Simulation summary

[HISS] O atom in an interstitial position near the boundary between orthorhombic Hf0.5Zr0.5O2(100) and amorphous SiO2, 3.0 Å into the orthorhombic Hf0.5Zr0.5O2 from interface 2, bonded to 1 Hf + 2 Zr at charge +1, bonded to 1 Hf + 2 Zr at charge -2, Fermi level at the VBM of orthorhombic Hf0.5Zr0.5O2, against O2 molecules (remark: one site in one model; the defect moves or rebonds away from this site; not checked against measurements): formation energy (charge 0) = 1.24 eV
[optB88-vdW//rev-vdW-DF2] SiN(CH3)2/NiSi(010) (Ni/Si-terminated, axis convention b < a < c) (remark: the same calculation in rev-vdW-DF2 missed its lab check): formation energy (against CH4(g), NH3(g), SiH4(g) and H2(g)) = 0.18 eV
[optB88-vdW//rev-vdW-DF2] Ta(NH3)Cp2 adsorbed on N-terminated ε-TaN(10-11) (remark: the same calculation in rev-vdW-DF2 missed its lab check): formation energy (against Ta(s), CH4(g), NH3(g) and H2(g)) = 7.33 eV
[optB88-vdW//rev-vdW-DF2] HCOO adsorbate on Ru(0001) predosed with 1.3 hfac per square nanometre, 1.59 nm² cell, hfac: hexafluoroacetylacetonate (remark: the same calculation in rev-vdW-DF2 missed its lab check on clean surfaces): formation energy (against H2O(g), CH4(g) and H2(g)) = 0.39 eV